Calculated properties

crystal & symmetry & system & functional & theoretical gap between the highest occupied and lowest unoccupied levels [eV] \\
\hline
WMoS2Te2 & P-6m2 & neutral Mo-on-W antisite, 24-atom cell & LDA & 0.000 \\